Relaxed structures from a DFT study of these cases:
- tetrakis(dimethylamido)hafnium adsorbed on a full inhibitor layer of (dimethylamino)trimethylsilane (bound by SiMe3(NMe2) + H* → SiC3H9* + C2H7N; 2.5 per nm²) on amorphous Si2N2O with 1.7 NH2, 3.4 OH and 3.4 NH per nm²
- the reaction N-H* + Hf(NMe2)4 → N-Hf(NMe2)3* + HNMe2 (Hf(NMe2)4 = tetrakis(dimethylamido)hafnium) at a full inhibitor layer of (dimethylamino)trimethylsilane (bound by SiMe3(NMe2) + H* → SiC3H9* + C2H7N; 2.5 per nm²) on amorphous Si2N2O with 1.7 NH2, 3.4 OH and 3.4 NH per nm²
- the reaction O-[C3H9Si]* + Hf(NMe2)4 → O-Hf(NMe2)3* + [C3H9Si]NMe2 (Hf(NMe2)4 = tetrakis(dimethylamido)hafnium) at a full inhibitor layer of (dimethylamino)trimethylsilane (bound by SiMe3(NMe2) + H* → SiC3H9* + C2H7N; 2.5 per nm²) on amorphous Si2N2O with 1.7 NH2, 3.4 OH and 3.4 NH per nm²
- the reaction O-H* + Hf(NMe2)4 → O-Hf(NMe2)3* + HNMe2 (Hf(NMe2)4 = tetrakis(dimethylamido)hafnium) at a full inhibitor layer of (dimethylamino)trimethylsilane (bound by SiMe3(NMe2) + H* → SiC3H9* + C2H7N; 2.5 per nm²) on amorphous Si2N2O with 1.7 NH2, 3.4 OH and 3.4 NH per nm²
- tetrakis(dimethylamido)hafnium adsorbed on a full inhibitor layer of (dimethylamino)trimethylsilane (bound by SiMe3(NMe2) + H* → SiC3H9* + C2H7N; 2.5 per nm²), less one molecule per cell, on amorphous Si2N2O with 1.7 NH2, 3.4 OH and 3.4 NH per nm²
- the reaction O-H* + Hf(NMe2)4 → O-Hf(NMe2)3* + HNMe2 (Hf(NMe2)4 = tetrakis(dimethylamido)hafnium) at a full inhibitor layer of (dimethylamino)trimethylsilane (bound by SiMe3(NMe2) + H* → SiC3H9* + C2H7N; 2.5 per nm²), less one molecule per cell, on amorphous Si2N2O with 1.7 NH2, 3.4 OH and 3.4 NH per nm²
- the reaction N-H* + Hf(NMe2)4 → N-Hf(NMe2)3* + HNMe2 (Hf(NMe2)4 = tetrakis(dimethylamido)hafnium) at a full inhibitor layer of (dimethylamino)trimethylsilane (bound by SiMe3(NMe2) + H* → SiC3H9* + C2H7N; 2.5 per nm²), less one molecule per cell, on amorphous Si2N2O with 1.7 NH2, 3.4 OH and 3.4 NH per nm²
- the reaction O-[C3H9Si]* + Hf(NMe2)4 → O-Hf(NMe2)3* + [C3H9Si]NMe2 (Hf(NMe2)4 = tetrakis(dimethylamido)hafnium) at a full inhibitor layer of (dimethylamino)trimethylsilane (bound by SiMe3(NMe2) + H* → SiC3H9* + C2H7N; 2.5 per nm²), less one molecule per cell, on amorphous Si2N2O with 1.7 NH2, 3.4 OH and 3.4 NH per nm²

They can include metastable forms and reference structures, such as a clean host or a free molecule. Learned potentials proposed many of the starting structures, and made any amorphous part.

A slab (C14H64HfN42O18Si37), relaxed in r2SCAN+rVV10 with the first 43 atoms held:
176
Lattice="10.922 0 0 0.0679 10.7905 0 0 0 32.5" pbc="T T F"
H 0.708 9.594 6
H 10.115 7.177 6.79
N 0.896 10.101 6.853
H 7.609 5.787 6.981
H 4.85 7.588 7.139
H 3.106 3.447 7.18
H 0.412 4.178 7.151
H 6.426 8.573 7.28
H 3.903 5.499 7.486
H 7.761 3.693 7.649
O 9.733 1.228 7.785
H 4.053 0.94 7.923
N 7.094 8.241 7.956
Si 10.594 10.637 7.956
N 2.712 3.195 8.079
Si 4.576 6.609 8.206
Si 7.427 6.565 8.23
Si 10.137 7.73 8.165
N 9.49 9.339 8.226
N 7.232 0.273 8.261
Si 1.631 9.395 8.302
H 3.095 9.39 8.338
N 7.762 3.069 8.437
Si 1.142 3.917 8.402
H 6.286 0.528 8.525
Si 8.35 1.501 8.583
N 0.922 7.84 8.628
Si 3.59 1.934 8.909
Si 7.85 9.495 8.861
N 6.018 6.035 9.082
N 8.939 6.819 9.06
N 0.775 10.541 9.269
N 3.588 7.161 9.469
O 0.424 2.97 9.571
N 1.164 5.246 9.554
Si 1.85 6.815 9.665
O 4.874 2.335 9.835
O 2.588 1.441 10.069
Si 8.107 3.356 10.133
N 8.503 1.684 10.305
N 9.365 4.446 10.44
Si 9.002 6.091 10.548
Si 0.161 4.258 10.594
Si 1.459 0.441 10.609
N 7.653 9.655 10.604
Si 6.164 5.464 10.73
N 6.685 3.827 10.954
Si 7.763 0.536 11.25
Si 3.832 7.166 11.184
Si 5.558 2.573 11.296
O 10.339 6.604 11.288
N 2.101 7.251 11.347
O 2.454 10.03 11.258
N 7.525 6.306 11.395
O 4.793 5.881 11.496
N 0.444 1.04 11.899
N 6.26 1.107 11.952
O 4.392 8.358 12.135
Si 1.809 8.78 12.058
N 0.138 9.108 12.072
O 4.6 3.369 12.322
N 0.427 4.016 12.326
Si 7.962 9.203 12.305
Si 10.427 7.639 12.547
N 8.798 10.722 12.525
Si 10.465 10.614 12.68
Si 0.849 2.417 12.886
Si 8.009 6.409 13.04
N 8.828 7.912 12.971
Si 5.918 0.169 13.424
N 2.465 2.237 13.351
N 6.623 9.32 13.38
Si 3.992 8.966 13.648
Si 3.711 3.357 13.655
Si 10.758 5.07 13.709
N 0.368 6.741 13.699
N 2.316 8.678 13.707
N 4.311 10.667 13.732
N 8.997 5.154 13.765
O 3.228 4.794 14.218
O 10.921 2.141 14.285
N 6.876 6.441 14.301
O 10.705 10.464 14.309
Si 3.259 1.111 14.414
O 6.629 0.967 14.671
Si 6.455 8.094 14.677
O 6.79 3.698 14.836
Si 1.377 7.681 14.758
N 4.409 2.361 14.877
N 4.784 8.203 14.946
Si 7.723 5.025 14.979
Si 0.335 0.857 15.235
N 0.618 4.57 15.155
Si 6.046 2.338 15.359
H 4.252 7.45 15.378
N 2.025 0.621 15.494
Si 2.235 5.025 15.518
H 10.782 9.102 15.483
H 0.299 3.71 15.572
N 2.349 6.707 15.783
O 0.506 8.498 15.88
O 7.413 8.532 15.939
H 7.522 9.486 16.026
H 2.284 10.627 16.109
O 10.459 0.918 16.624
N 8.328 5.091 16.564
H 9.078 5.754 16.709
H 2.144 6.962 16.744
O 2.694 4.229 16.847
N 6.303 2.297 17.048
H 5.032 6.122 17.147
H 7.664 5.167 17.323
H 7.23 2.563 17.357
H 5.994 1.484 17.562
H 5.691 4.529 17.592
H 9.105 8.111 17.616
H 5.576 9.828 17.767
C 5.076 5.364 17.935
H 10.176 6.75 17.995
H 0.627 3.433 18.053
H 5.787 8.117 18.096
H 9.792 3.493 18.172
Si 10.6 1.158 18.256
Si 3.388 4.674 18.287
H 2.114 0.72 18.438
C 9.784 7.709 18.369
H 10.656 8.373 18.441
C 5.419 9.048 18.531
H 1.245 10.013 18.546
H 8.168 0.83 18.596
C 10.686 2.994 18.559
H 4.329 8.954 18.674
H 3.981 2.344 18.791
H 5.534 5.814 18.821
H 1.251 5.851 18.763
C 1.208 0.273 18.852
H 2.609 6.982 18.894
H 9.126 10.146 18.962
C 9.081 0.443 19.055
C 2.285 5.957 19.1
C 3.484 3.146 19.341
H 5.814 0.671 19.608
H 2.493 2.798 19.635
H 10.769 3.219 19.626
N 9.124 7.544 19.64
N 6.102 9.361 19.768
H 1.291 0.3 19.942
H 9.043 0.686 20.12
H 2.279 5.841 20.187
H 4.059 3.331 20.252
H 10.21 5.826 20.26
C 5.661 10.631 20.3
H 6.329 4.338 20.437
H 4.573 10.646 20.469
H 7.963 4.985 20.627
C 9.975 6.849 20.593
Hf 7.438 8.076 20.632
H 10.929 7.373 20.75
C 6.958 5 21.055
H 4.422 5.699 21.084
N 6.432 6.348 21.095
H 6.094 0.063 21.244
C 5.093 6.368 21.643
H 9.49 6.765 21.578
H 4.664 7.374 21.591
H 9.936 9.508 21.788
H 7.009 4.546 22.057
N 7.972 9.03 22.349
H 5.069 6.041 22.695
C 9.271 9.586 22.652
H 9.2 10.651 22.92
H 6.09 8.699 23.223
C 7.065 9.128 23.471
H 9.755 9.072 23.498
H 6.897 10.175 23.767
H 7.444 8.595 24.357

A slab (C14H64HfN42O18Si37), relaxed in r2SCAN+rVV10 with the first 43 atoms held:
176
Lattice="10.922 0 0 0.0679 10.7905 0 0 0 32.5" pbc="T T F"
H 0.708 9.594 6
H 10.115 7.177 6.79
N 0.896 10.101 6.853
H 7.609 5.787 6.981
H 4.85 7.588 7.139
H 3.106 3.447 7.18
H 0.412 4.178 7.151
H 6.426 8.573 7.28
H 3.903 5.499 7.486
H 7.761 3.693 7.649
O 9.733 1.228 7.785
H 4.053 0.94 7.923
N 7.094 8.241 7.956
Si 10.594 10.637 7.956
N 2.712 3.195 8.079
Si 4.576 6.609 8.206
Si 7.427 6.565 8.23
Si 10.137 7.73 8.165
N 9.49 9.339 8.226
N 7.232 0.273 8.261
Si 1.631 9.395 8.302
H 3.095 9.39 8.338
N 7.762 3.069 8.437
Si 1.142 3.917 8.402
H 6.286 0.528 8.525
Si 8.35 1.501 8.583
N 0.922 7.84 8.628
Si 3.59 1.934 8.909
Si 7.85 9.495 8.861
N 6.018 6.035 9.082
N 8.939 6.819 9.06
N 0.775 10.541 9.269
N 3.588 7.161 9.469
O 0.424 2.97 9.571
N 1.164 5.246 9.554
Si 1.85 6.815 9.665
O 4.874 2.335 9.835
O 2.588 1.441 10.069
Si 8.107 3.356 10.133
N 8.503 1.684 10.305
N 9.365 4.446 10.44
Si 9.002 6.091 10.548
Si 0.161 4.258 10.594
Si 1.46 0.439 10.608
N 7.651 9.661 10.608
Si 6.164 5.466 10.73
N 6.686 3.829 10.955
Si 3.832 7.169 11.186
Si 7.763 0.541 11.258
Si 5.557 2.575 11.296
O 10.34 6.608 11.283
N 2.102 7.252 11.347
O 2.455 10.032 11.264
N 7.523 6.312 11.392
O 4.797 5.888 11.498
N 0.441 1.039 11.893
N 6.266 1.118 11.978
O 4.388 8.36 12.141
Si 1.812 8.78 12.063
N 0.14 9.109 12.077
O 4.582 3.386 12.294
N 0.431 4.018 12.32
Si 7.962 9.204 12.307
Si 10.428 7.639 12.545
N 8.799 10.724 12.532
Si 10.467 10.614 12.683
Si 0.848 2.418 12.872
Si 8.014 6.41 13.034
N 8.831 7.914 12.969
N 2.463 2.235 13.337
Si 5.921 0.164 13.445
N 6.628 9.316 13.39
Si 3.704 3.363 13.631
N 8.992 5.143 13.734
Si 10.75 5.068 13.702
N 0.364 6.738 13.697
N 2.313 8.673 13.716
Si 3.991 8.959 13.658
N 4.312 10.659 13.743
O 3.216 4.795 14.204
O 10.916 2.148 14.268
N 6.896 6.44 14.312
O 10.717 10.47 14.313
Si 3.263 1.116 14.405
O 6.623 0.93 14.726
Si 6.462 8.089 14.687
N 4.42 2.369 14.838
O 6.791 3.674 14.789
Si 1.368 7.676 14.764
N 4.79 8.188 14.949
Si 7.713 5.007 14.956
N 0.607 4.566 15.148
Si 0.341 0.876 15.227
Si 6.05 2.331 15.352
H 4.268 7.432 15.387
N 2.029 0.636 15.492
H 0.309 3.689 15.546
Si 2.224 5.019 15.505
H 10.779 9.102 15.468
N 2.339 6.699 15.788
O 0.484 8.489 15.883
O 7.419 8.522 15.949
H 7.558 9.473 16.023
H 2.29 10.652 16.118
O 10.469 1.007 16.607
N 8.176 5.072 16.58
O 2.69 4.2 16.817
H 2.132 6.946 16.75
H 8.877 5.743 16.859
N 6.383 2.251 17.031
H 8.29 4.193 17.065
H 6.152 1.385 17.498
H 6.082 3.024 17.608
H 5.578 5.035 17.708
H 4.607 6.482 17.872
H 8.966 9.504 17.885
H 7.946 0.2 18.012
H 4.473 8.775 18.028
H 6.241 8.816 18.095
Si 10.327 0.692 18.22
C 4.785 5.492 18.305
H 1.063 9.606 18.285
Si 3.196 4.522 18.355
H 8.908 7.348 18.372
H 5.297 10.288 18.417
C 8.868 10.448 18.426
H 3.904 2.167 18.535
H 1.842 0.348 18.554
C 5.336 9.193 18.574
H 9.18 2.793 18.802
H 10.935 3.023 18.782
C 1.001 10.577 18.787
H 1.865 6.583 18.875
H 7.397 6.61 18.893
C 10.136 2.338 19.075
H 0.889 5.128 19.078
C 3.392 2.871 19.197
C 1.889 5.546 19.224
C 8.429 6.818 19.209
H 5.173 5.653 19.318
H 8.93 5.842 19.325
H 2.418 2.442 19.444
H 8.644 10.204 19.468
H 0.991 10.399 19.865
N 5.303 8.865 19.977
H 3.965 2.949 20.125
H 10.377 8.426 20.092
H 10.158 2.238 20.164
H 3.187 8.808 20.167
H 2.076 5.583 20.301
N 8.469 7.591 20.433
H 3.92 10.395 20.465
C 4.07 9.31 20.595
C 9.816 7.874 20.862
H 6.314 4.068 21.058
H 10.38 6.95 21.064
Hf 6.625 7.887 21.196
H 4.098 5.047 21.488
H 7.76 5.005 21.482
H 4.076 9.115 21.675
H 6.426 0.015 21.838
C 6.723 4.811 21.765
N 5.952 6.035 21.76
H 9.806 8.474 21.775
C 4.58 5.793 22.142
H 3.984 6.709 22.083
H 6.727 4.336 22.759
N 6.814 9.009 22.88
C 6.672 10.451 22.858
H 7.508 0.163 23.235
H 4.502 5.411 23.172
H 5.829 10.789 23.482
H 7.114 7.416 24.208
C 7.031 8.506 24.218
H 7.954 8.912 24.66
H 6.205 8.774 24.896

A slab (C6H40N38O18Si37), relaxed in r2SCAN+rVV10 with the first 43 atoms held:
139
Lattice="10.922 0 0 0.0679 10.7905 0 0 0 27.5" pbc="T T F"
H 0.708 9.594 6
H 10.115 7.177 6.79
N 0.896 10.101 6.853
H 7.609 5.787 6.981
H 4.85 7.588 7.139
H 3.106 3.447 7.18
H 0.412 4.178 7.151
H 6.426 8.573 7.28
H 3.903 5.499 7.486
H 7.761 3.693 7.649
O 9.733 1.228 7.785
H 4.053 0.94 7.923
N 7.094 8.241 7.956
Si 10.594 10.637 7.956
N 2.712 3.195 8.079
Si 4.576 6.609 8.206
Si 7.427 6.565 8.23
Si 10.137 7.73 8.165
N 9.49 9.339 8.226
N 7.232 0.273 8.261
Si 1.631 9.395 8.302
H 3.095 9.39 8.338
N 7.762 3.069 8.437
Si 1.142 3.917 8.402
H 6.286 0.528 8.525
Si 8.35 1.501 8.583
N 0.922 7.84 8.628
Si 3.59 1.934 8.909
Si 7.85 9.495 8.861
N 6.018 6.035 9.082
N 8.939 6.819 9.06
N 0.775 10.541 9.269
N 3.588 7.161 9.469
O 0.424 2.97 9.571
N 1.164 5.246 9.554
Si 1.85 6.815 9.665
O 4.874 2.335 9.835
O 2.588 1.441 10.069
Si 8.107 3.356 10.133
N 8.503 1.684 10.305
N 9.365 4.446 10.44
Si 9.002 6.091 10.548
Si 0.161 4.258 10.594
Si 1.461 0.439 10.608
N 7.649 9.66 10.607
Si 6.164 5.467 10.729
N 6.685 3.829 10.954
Si 3.833 7.169 11.184
Si 7.763 0.54 11.256
Si 5.556 2.577 11.298
O 10.342 6.603 11.283
N 2.103 7.251 11.347
O 2.457 10.031 11.261
N 7.522 6.312 11.392
O 4.796 5.887 11.497
N 0.446 1.04 11.895
N 6.266 1.118 11.974
O 4.39 8.362 12.137
Si 1.811 8.78 12.06
N 0.14 9.107 12.063
O 4.591 3.386 12.308
N 0.427 4.013 12.323
Si 7.963 9.205 12.308
Si 10.429 7.639 12.541
N 8.801 10.724 12.529
Si 10.469 10.611 12.674
Si 0.852 2.415 12.882
Si 8.01 6.412 13.035
N 8.832 7.914 12.966
N 2.47 2.239 13.349
Si 5.925 0.167 13.442
N 6.631 9.319 13.394
Si 3.712 3.365 13.647
N 8.987 5.147 13.737
Si 10.743 5.07 13.697
N 0.364 6.739 13.695
N 2.313 8.673 13.713
Si 3.991 8.962 13.654
N 4.317 10.663 13.739
O 3.217 4.791 14.228
O 10.927 2.132 14.282
N 6.896 6.453 14.317
O 10.725 10.454 14.299
Si 3.273 1.116 14.409
O 6.631 0.938 14.715
Si 6.458 8.101 14.697
O 6.81 3.688 14.825
Si 1.368 7.675 14.761
N 4.431 2.37 14.853
N 4.784 8.194 14.948
Si 7.719 5.034 14.976
N 0.594 4.563 15.142
Si 0.352 0.847 15.225
Si 6.068 2.333 15.361
H 4.263 7.437 15.385
N 2.042 0.618 15.489
H 0.297 3.683 15.534
Si 2.204 5.015 15.515
H 10.768 9.09 15.477
N 2.33 6.695 15.792
O 0.487 8.488 15.884
O 7.398 8.532 15.972
H 7.555 9.48 16.042
H 2.303 10.615 16.091
O 10.478 0.922 16.609
N 8.172 5.162 16.6
O 2.619 4.194 16.842
H 2.114 6.945 16.751
H 8.755 5.939 16.879
N 6.42 2.235 17.031
H 8.417 4.317 17.094
H 5.472 5.088 17.169
H 6.156 1.39 17.517
H 6.212 3.035 17.611
H 4.669 6.504 17.813
C 4.898 5.454 18.023
Si 10.471 0.682 18.241
H 9.044 9.503 18.157
H 1.184 9.582 18.218
H 8.064 0.225 18.28
H 3.94 2.105 18.333
Si 3.329 4.488 18.302
H 1.993 0.308 18.499
H 0.244 3.021 18.571
C 9.016 10.484 18.639
C 1.152 10.542 18.74
H 9.429 2.834 18.842
H 5.562 5.441 18.891
C 10.405 2.375 19.018
H 1.998 6.499 18.974
C 3.608 2.821 19.088
C 2.173 5.495 19.372
H 2.679 2.443 19.521
H 1.202 5.009 19.487
H 8.902 10.326 19.714
H 1.159 10.342 19.814
H 4.356 2.856 19.885
H 10.573 2.349 20.097
H 2.601 5.621 20.37

A slab (C6H40N38O18Si37), relaxed in r2SCAN+rVV10 with the first 43 atoms held:
139
Lattice="10.922 0 0 0.0679 10.7905 0 0 0 27.5" pbc="T T F"
H 0.708 9.594 6
H 10.115 7.177 6.79
N 0.896 10.101 6.853
H 7.609 5.787 6.981
H 4.85 7.588 7.139
H 3.106 3.447 7.18
H 0.412 4.178 7.151
H 6.426 8.573 7.28
H 3.903 5.499 7.486
H 7.761 3.693 7.649
O 9.733 1.228 7.785
H 4.053 0.94 7.923
N 7.094 8.241 7.956
Si 10.594 10.637 7.956
N 2.712 3.195 8.079
Si 4.576 6.609 8.206
Si 7.427 6.565 8.23
Si 10.137 7.73 8.165
N 9.49 9.339 8.226
N 7.232 0.273 8.261
Si 1.631 9.395 8.302
H 3.095 9.39 8.338
N 7.762 3.069 8.437
Si 1.142 3.917 8.402
H 6.286 0.528 8.525
Si 8.35 1.501 8.583
N 0.922 7.84 8.628
Si 3.59 1.934 8.909
Si 7.85 9.495 8.861
N 6.018 6.035 9.082
N 8.939 6.819 9.06
N 0.775 10.541 9.269
N 3.588 7.161 9.469
O 0.424 2.97 9.571
N 1.164 5.246 9.554
Si 1.85 6.815 9.665
O 4.874 2.335 9.835
O 2.588 1.441 10.069
Si 8.107 3.356 10.133
N 8.503 1.684 10.305
N 9.365 4.446 10.44
Si 9.002 6.091 10.548
Si 0.161 4.258 10.594
Si 1.46 0.44 10.607
N 7.648 9.654 10.612
Si 6.161 5.464 10.728
N 6.684 3.827 10.955
Si 3.835 7.175 11.186
Si 7.761 0.536 11.251
Si 5.556 2.571 11.299
O 10.341 6.604 11.284
N 2.104 7.254 11.348
O 2.456 10.035 11.264
N 7.521 6.312 11.383
O 4.795 5.89 11.498
N 0.445 1.044 11.892
N 6.259 1.104 11.959
O 4.392 8.372 12.137
Si 1.809 8.783 12.059
N 0.138 9.11 12.061
O 4.598 3.378 12.321
N 0.432 4.014 12.324
Si 7.96 9.209 12.324
Si 10.426 7.643 12.538
N 8.8 10.728 12.528
Si 10.467 10.616 12.673
Si 0.857 2.414 12.881
Si 7.999 6.415 13.023
N 8.83 7.912 12.969
N 2.471 2.237 13.355
N 6.641 9.322 13.429
Si 5.936 0.175 13.45
Si 3.71 3.367 13.656
N 8.987 5.149 13.726
Si 10.746 5.074 13.686
N 0.363 6.742 13.691
N 2.311 8.682 13.712
Si 3.991 8.974 13.655
N 4.324 10.675 13.755
O 3.201 4.792 14.231
O 10.93 2.139 14.282
N 6.877 6.438 14.288
O 10.733 10.46 14.294
Si 3.272 1.122 14.428
O 6.658 1.008 14.661
Si 6.447 8.084 14.717
Si 1.363 7.685 14.757
N 4.414 2.388 14.886
O 6.755 3.745 14.909
N 4.771 8.194 14.944
Si 7.735 5.041 14.964
Si 0.345 0.852 15.23
N 0.568 4.578 15.155
Si 6.056 2.337 15.38
H 4.242 7.45 15.39
N 2.035 0.627 15.503
H 0.302 3.667 15.498
Si 2.188 5.023 15.516
H 10.753 9.096 15.48
N 2.317 6.702 15.796
O 0.469 8.485 15.877
O 7.318 8.471 16.049
H 2.296 10.633 16.117
H 7.798 7.724 16.428
N 8.365 5.265 16.532
O 10.463 0.928 16.608
H 9.364 5.425 16.589
O 2.594 4.205 16.848
H 2.093 6.951 16.753
H 5.493 4.845 16.922
N 6.409 2.118 17.036
H 6.513 1.16 17.338
H 8.068 4.625 17.254
H 4.889 6.343 17.608
H 5.955 2.668 17.746
C 5.05 5.281 17.821
H 8.686 10.019 18.104
Si 3.434 4.445 18.246
Si 10.5 0.817 18.252
H 3.893 2.017 18.273
H 1.048 9.588 18.287
H 0.562 3.072 18.422
H 1.989 0.245 18.462
H 9.731 3.125 18.631
H 5.786 5.224 18.628
C 8.917 0.012 18.805
C 1.113 10.573 18.758
H 8.109 0.745 18.852
C 10.635 2.566 18.89
C 3.651 2.767 19.029
H 2.287 6.542 18.986
C 2.45 5.541 19.395
H 2.724 2.457 19.517
H 1.474 5.104 19.616
H 4.438 2.761 19.788
H 1.141 10.429 19.842
H 9.088 10.354 19.796
H 10.761 2.611 19.974
H 2.98 5.668 20.344

A slab (C14H64HfN42O18Si37), relaxed in r2SCAN+rVV10 with the first 43 atoms held:
176
Lattice="10.922 0 0 0.0679 10.7905 0 0 0 32.5" pbc="T T F"
H 0.708 9.594 6
H 10.115 7.177 6.79
N 0.896 10.101 6.853
H 7.609 5.787 6.981
H 4.85 7.588 7.139
H 3.106 3.447 7.18
H 0.412 4.178 7.151
H 6.426 8.573 7.28
H 3.903 5.499 7.486
H 7.761 3.693 7.649
O 9.733 1.228 7.785
H 4.053 0.94 7.923
N 7.094 8.241 7.956
Si 10.594 10.637 7.956
N 2.712 3.195 8.079
Si 4.576 6.609 8.206
Si 7.427 6.565 8.23
Si 10.137 7.73 8.165
N 9.49 9.339 8.226
N 7.232 0.273 8.261
Si 1.631 9.395 8.302
H 3.095 9.39 8.338
N 7.762 3.069 8.437
Si 1.142 3.917 8.402
H 6.286 0.528 8.525
Si 8.35 1.501 8.583
N 0.922 7.84 8.628
Si 3.59 1.934 8.909
Si 7.85 9.495 8.861
N 6.018 6.035 9.082
N 8.939 6.819 9.06
N 0.775 10.541 9.269
N 3.588 7.161 9.469
O 0.424 2.97 9.571
N 1.164 5.246 9.554
Si 1.85 6.815 9.665
O 4.874 2.335 9.835
O 2.588 1.441 10.069
Si 8.107 3.356 10.133
N 8.503 1.684 10.305
N 9.365 4.446 10.44
Si 9.002 6.091 10.548
Si 0.161 4.258 10.594
Si 1.453 0.447 10.606
N 7.654 9.654 10.628
Si 6.165 5.471 10.737
N 6.686 3.829 10.956
Si 3.844 7.192 11.173
Si 7.767 0.533 11.262
Si 5.564 2.563 11.298
O 10.348 6.629 11.258
N 2.108 7.273 11.34
O 2.458 10.05 11.254
N 7.524 6.321 11.399
O 4.8 5.906 11.506
N 0.439 1.043 11.9
N 6.265 1.098 11.983
O 4.42 8.424 12.062
Si 1.82 8.802 12.052
N 0.151 9.135 12.12
O 4.593 3.381 12.296
N 0.467 4.018 12.302
Si 7.961 9.208 12.359
Si 10.446 7.645 12.529
N 8.798 10.733 12.549
Si 10.463 10.637 12.721
Si 0.874 2.42 12.857
Si 8.028 6.435 13.039
N 8.86 7.921 12.977
N 2.483 2.217 13.336
Si 5.956 0.15 13.484
N 6.671 9.296 13.514
Si 3.715 3.355 13.63
Si 4.029 8.947 13.607
N 9.027 5.138 13.662
Si 10.771 5.071 13.652
N 0.402 6.725 13.651
N 2.346 8.686 13.683
N 4.343 10.65 13.79
O 10.922 2.2 14.247
O 3.195 4.785 14.181
Si 3.279 1.113 14.426
N 6.998 6.447 14.381
O 10.684 10.551 14.376
O 6.672 0.979 14.7
O 6.759 3.723 14.697
Si 1.408 7.668 14.703
N 4.75 8.032 14.809
N 4.43 2.382 14.862
Si 7.793 4.967 14.904
Si 6.433 8.042 14.858
N 0.571 4.59 15.14
Si 0.334 0.974 15.265
Si 6.086 2.365 15.313
H 4.164 7.375 15.314
H 10.91 9.209 15.316
N 2.017 0.695 15.511
H 0.306 3.677 15.474
Si 2.197 5.013 15.475
N 2.331 6.687 15.765
O 0.493 8.501 15.763
H 5.116 5.141 16.109
H 2.267 10.759 16.193
O 6.976 8.367 16.347
N 8.464 4.868 16.468
H 9.462 5.055 16.489
H 5.063 10.018 16.523
O 10.504 1.209 16.668
H 2.156 6.963 16.724
O 2.628 4.17 16.783
H 3.415 9.435 16.754
H 8.274 3.972 16.91
N 6.543 2.301 16.956
H 9.021 7.525 17.06
C 5.098 5.375 17.176
H 9.047 9.835 17.227
H 4.878 6.447 17.266
C 4.304 9.823 17.278
H 6.655 1.383 17.363
H 6.132 2.926 17.63
H 6.09 5.195 17.578
H 10.668 9.215 17.586
H 4.019 10.781 17.746
H 0.95 3.822 17.943
C 9.636 9.241 17.928
Si 3.694 4.471 18.011
N 9.079 7.884 18.013
H 4.144 2.036 18.101
H 10.144 4.072 18.205
Si 10.613 1.664 18.263
H 10.961 6.941 18.264
N 4.758 8.882 18.271
Hf 6.7 8.191 18.409
C 0.081 3.465 18.484
H 1.979 0.812 18.566
H 8.335 2.36 18.763
C 4.028 2.834 18.834
H 7.657 5.086 18.766
C 9.992 7.021 18.77
H 8.404 0.608 18.943
H 9.568 6.029 18.884
H 2.488 6.47 18.905
H 2.776 8.56 18.925
H 9.589 9.693 18.912
C 1.027 0.651 19.077
C 8.961 1.53 19.096
H 0.897 10.37 19.074
C 2.903 5.546 19.307
C 3.769 8.823 19.326
H 5.49 0.245 19.359
H 3.166 2.595 19.463
H 4.906 2.838 19.485
H 0.244 3.63 19.554
C 7.202 5.299 19.733
H 2.106 5.015 19.828
N 6.681 6.646 19.788
H 10.158 7.446 19.761
N 7.101 9.675 19.8
H 3.644 9.798 19.821
H 6.419 4.544 19.916
H 3.657 5.832 20.045
H 1.161 0.962 20.118
H 4.026 8.084 20.082
H 9.118 1.66 20.172
C 6.249 10.789 20.165
H 6.764 0.901 20.395
H 7.971 5.139 20.507
H 8.6 8.504 20.708
C 8.072 9.448 20.853
H 8.821 10.253 20.922
C 6.183 6.895 21.131
H 5.652 10.564 21.065
H 5.824 7.918 21.242
H 5.355 6.215 21.389
H 7.581 9.395 21.837
H 6.969 6.732 21.883
